4H-CSi, tantalum substituting for carbon (Ta(C)), 4H, Ta_C(k), q = +3, Ta atom relaxed off-site, akin to an Ta_i–vacancy complex / r²SCAN + T-matrix (remark: not checked against measurements; the defect's scattering is probably a little low; a charged defect's resonance can depend on the cell's size) / lowest-lying phonon scattering resonance frequency, phase-shift derived, sharp or broad 3.4 THz
aqueous conversion of [Ge(C4H3O5)(OH)3]²⁻ (trigonal bipyramidal, singlet, ligand bound by 1 alcohol O and 1 carboxyl O) to [Ge(C4H3O5)(OH)3(H2O)]²⁻ (octahedral, singlet, ligand bound by 1 alcohol O and 1 carboxyl O), balanced by liquid water; ligand, in any protonation state: L-malate / LC-ωPBE-D3(BJ)/SMD//B3LYP-D4 with no outer waters (remark: not checked against measurements) / standard Gibbs energy change at 25 °C 28.5 kJ mol⁻¹